DFT results

| Crystal | Method | Result |
|---|---|---|
| gas-phase abstraction Mo((CH3)3CN)2(N(CH3)2)2 + CH3 → Mo((CH3)3CN)2(CH3NCH2)(N(CH3)2) + CH4 | ωB97X-D3(BJ) | Hirshfeld charge on the Mo in the first product 0.75 e; C-H distance (new bond in the second product) 1.10 Å; C-H Mayer bond order (new bond in the second product) 1.00; Hirshfeld charge on the C in the second product -0.17 e |
| the gas-phase abstraction MoCl5 + GeH3 → MoCl4 + GeH3Cl | ωB97X-D3(BJ) | Hirshfeld charge on the Mo in the first product 0.61 e; Ge-Cl distance (new bond in the second product) 2.15 Å; Ge-Cl Mayer bond order (new bond in the second product) 1.01; Hirshfeld charge on the Ge in the second product 0.33 e |